{"compound": "hexagonal calcium hydride bromide", "space_group": "P63/mmc", "method": "GGA-PBE", "static dielectric constant": 13.3}
{"compound": "monoclinic GeSiO4", "space_group": "P2", "system": "[001] axis strained uniaxially by -1%", "method": "r²SCAN", "static dielectric constant": 5.2}
{"compound": "trigonal GaAlN2", "space_group": "P3m1", "method": "HSE06@PBE", "calculated energy band gap [eV]": 4.41}
{"compound": "hexagonal Sc2InAlO6", "space_group": "P-6m2", "method": "mBJ", "electron effective mass m* [mₑ]": 0.72}
{"compound": "AlB2-type hafnium diboride", "system": "[0001] axis strained uniaxially by -1.5%", "method": "GGA-PBEsol", "remark": "without LO-TO splitting", "highest optical phonon frequency at Γ [cm-1]": 809}
{"compound": "In2B3N3P2", "space_group": "Cm", "system": "at 5 GPa", "method": "rVV10", "electron effective mass m* [mₑ]": 0.50}
{"compound": "CsMnO2", "space_group": "Cmce", "method": "r²SCAN", "largest atomic spin magnetic moment [Bohr magnetons]": 3.730}
{"compound": "orthorhombic aluminium niobate", "space_group": "Cmmm", "method": "GGA-PBE", "transverse elastic wave velocity in the polycrystal [km s⁻¹]": 4.903, "elastic Debye temperature θ_D [K]": 739.4}